Computed values

[r2SCAN+U, scaled to measurement] MgSO4 (anhydrous magnesium sulfate) in #82: Mn²⁺ luminescence energy from r2SCAN+U = 2.35 eV
[DFT-LDA] MoO3 (molybdic anhydride) in #15: density ρ = 4.32 g/cm³, decomposition energy ΔEd (compound minus competing phases) = 63 meV/atom; vs expt.: MoO3 (Pnma): density = 4.696 g/cm³ (299 K)